First-principles data

We ran r2SCAN meta-GGA on indium diffusion along the Σ5 (210)[001] symmetric tilt grain boundary in fcc iridium (remark: this method missed its lab check) and found that its substitutional indium energy relative to the most stable indium state there is 0.00 eV, its ΔE(In_Ir–V_Ir) vs. the lowest-energy In configuration there is 0.42 eV and its energy difference between the In interstitial or interstitialcy and the most stable state of In there is 1.92 eV.